B2CrTi [#38]; r2SCAN meta-GGA; plasma frequency: 2.34 eV; Fermi-surface rms average of vF: 3.40 ×10⁵ m/s; λ × ρ0: 33.2 ×10⁻¹⁶ Ω m²; minimum plasma energy ħω_p: 1.92 eV; plasma frequency along the direction where it is highest: 2.57 eV; resistivity–mean free path product along the best axis: 27.9 ×10⁻¹⁶ Ω m²
LiSe3TlZr [#11]; r2SCAN+rVV10; me*[010]: 0.40 mₑ; electron effective mass at 11° from [101]: 12 mₑ; electron effective mass at 15° from [10−1]: 30 mₑ
Ce2O2Sn [#139]; r2SCAN meta-GGA; per-atom electron population of the occupied Sn(5p) states: 2.9; normalized first moment of the occupied Sn 5p projected density of states about EF: -1.37 eV; per-atom electron population of the occupied O(2p) states: 4.6; normalized first moment of the occupied O 2p projected density of states about EF: -5.04 eV
TiNb4 [Fmmm]; r2SCAN meta-GGA; minimum Nb–Nb interatomic distance: 2.81 Å; minimum Ti–Ti interatomic distance: 2.81 Å
Al3LaY2 [#123]; r2SCAN meta-GGA; nearest-neighbour bond length d(Y–Al): 3.11 Å; nearest-neighbour bond length d(La–Al): 3.31 Å
CuGe2P3 [#44]; r2SCAN meta-GGA; imaginary part of the interband dielectric function at 3 eV: 16; imaginary part of the interband dielectric function at 5 eV: 16
CoHf3Ru2 [#123]; r2SCAN meta-GGA; plasma frequency: 4.22 eV; Fermi-surface rms average of vF: 5.42 ×10⁵ m/s; λ × ρ0: 16.3 ×10⁻¹⁶ Ω m²; minimum plasma energy ħω_p: 4.14 eV; plasma frequency along the direction where it is highest: 4.37 eV; resistivity–mean free path product along the best axis: 13.9 ×10⁻¹⁶ Ω m²
Ba4CaCu3O9 [#223]; r2SCAN meta-GGA; Ba-5d N(EF) per eV per Ba atom: 0.021; Ca-3d N(EF) per eV per Ca atom: 0.012; Cu-3d N(EF) per eV per Cu atom: 0.31; O-2p N(EF) per eV per O atom: 0.33
CuFe3(PO4)4 [Pm]; r2SCAN+U; nearest-neighbour bond length d(P–O): 1.50 Å; nearest-neighbour bond length d(Cu–O): 1.81 Å; nearest-neighbour bond length d(Fe–O): 1.90 Å
Cs3KSe4 [Immm]; r2SCAN+rVV10; principal component of the electric field gradient at the potassium site: 4.72 ×10²¹ V/m²; electric field gradient asymmetry η at the potassium nucleus: 0.16; K NQCC (absolute value): 6.89 MHz; highest ν_NQR(K): 3.46 MHz; principal component of the electric field gradient at the selenium site: 61.4 ×10²¹ V/m²; electric field gradient asymmetry η at the selenium nucleus: 0.00
Ag2NiZn3 [#65]; r2SCAN meta-GGA; worst-axis ρ0λ: 8.77 ×10⁻¹⁶ Ω m²
HgNaO4Os [#63]; HSE06 hybrid DFT; calculated band gap: 1.53 eV
zinc orthoarsenite [#55]; r2SCAN meta-GGA; elastic stiffness C11: 52.8 GPa; elastic stiffness C12: 45.9 GPa; elastic stiffness C13: 30.1 GPa; elastic stiffness C22: 105 GPa; elastic stiffness C23: 65.5 GPa; elastic stiffness C33: 104 GPa
ClO3Re [#14]; r2SCAN+rVV10; conduction-band density-of-states effective mass: 8.1 mₑ; CB effective density of states at 300 K: 5.8e+20 cm⁻³; gap to the next-higher conduction band: 0.00 eV; effective hole mass: 5.4 mₑ; hole DOS effective mass: 5.2 mₑ; Nv at 300 K: 3e+20 cm⁻³
AlN5O3RaSi4 [#36]; r2SCAN meta-GGA; per-atom electron population of the occupied Al(3p) states: 0.8; Al 3p-band center vs. VBM (occupied states): -4.39 eV; per-atom electron population of the occupied Si(3p) states: 1.1; Si 3p-band center vs. VBM (occupied states): -5.46 eV; per-atom electron population of the occupied O(2p) states: 5.2; O 2p-band center vs. VBM (occupied states): -4.20 eV
CaGaSr [#12]; r2SCAN meta-GGA; Ca NQCC (absolute value): 1.23 MHz; highest ν_NQR(Ca): 0.264 MHz; principal component of the electric field gradient at the gallium site: -1.72 ×10²¹ V/m²; electric field gradient asymmetry η at the gallium nucleus: 0.98; Ga NQCC (absolute value): 7.09 MHz; highest ν_NQR(Ga): 4.07 MHz